Simulation summary

gold indium telluride AuInTe2 in P4_2/mbc, no. 135; HSE06 hybrid DFT; computed bandgap: 0.26 eV
molybdenum selenide MoSe3 in Immm, no. 71; r2SCAN+rVV10; enthalpy of formation: -0.28 eV per atom